{"formula": "one H₂O added to a-Ga-Zn-O (Ga:Zn = 5:1), either as a molecule or as 2 OH", "case": "Fermi level at EC, referenced to water vapour", "xc": "HSE06 (relaxed in HSE06)", "remark": "a learned potential made the glass; not checked against measurements, and a related check on crystals missed; without dispersion", "standard deviation of the hydroxyl-pair formation energy over sites neighbouring voids, charge 0 [eV]": 0.39, "site-to-site scatter (1σ) of the formation energy next to voids, q = 0, molecular [eV]": 0.41}